DFT results

According to r2SCAN, NaNbSe2 [P-6m2, no. 187] has a direction-averaged hole mass mh (harmonic mean) of 0.736 mₑ.
At the PBEsol level, ordered In0.5Ga0.5P [P3m1, no. 156] shows a direction-averaged hole mass mh (harmonic mean) of 0.191 mₑ.
At the r²SCAN+D3(BJ) level, AgH4WNSe4 [I-4, no. 82] (at the lattice parameters of AgH4WNS4) shows a direction-averaged hole mass mh (harmonic mean) of 0.787 mₑ and a 50th-percentile optical transition energy of 3.609 eV.
At the r2SCAN level, Ag3CuY4Te8 [P-4, no. 81] (at the lattice parameters of Ag3CuIn4Te8) shows a direction-averaged hole mass mh (harmonic mean) of 1.976 mₑ.